DFT results

Q: What does r2SCAN meta-GGA give for 1T-NbS$_2$ (P$\bar{3}$m1)?
A: The crystal density is 4.27 g/cm3, the E$_{coh}$ per atom is 5.28 eV per atom and the N(E$_F$) is 0.669 per eV per atom.
Experiment gives NbS2 (phase not stated) a density of 4.4 g/cm³ and a cohesive energy of 5.68 eV per atom.

Task: estimate the r2SCAN meta-GGA result for the calcium aluminum silicide CaAlSi (I4$_1$md).
Answer: net magnetization 0.00 μB/atom

Q: What does r²SCAN+rVV10 give for ZrGeTe3Se (P21/m)?
A: The crystal density is 5.93 g/cm3, the signed distance to the hull of all other phases (positive above) is 20 meV atom⁻¹ and the E$_{coh}$ per atom is 4.06 eV per atom.

Task: estimate the r²SCAN+rVV10 result for the scandium nickel silicide ScNiSi$_3$ (Cmmm).
Answer: crystal density 4.16 g/cm3, signed distance to the hull of all other phases (positive above) -26 meV atom⁻¹, E$_{coh}$ per atom 5.37 eV per atom and N(E$_F$) 0.24 per eV per atom
As measured, ScNiSi3 (Amm2) has a density of 4.09 g/cm³ (measured density).